First-principles data

Y3Si (yttrium silicide), (010) slab, around 14 angstroms thick, outermost yttrium swapped out for lutetium by BEEF-vdW → density of states within about 0.2 eV of the Fermi level 1.145 states/eV per atom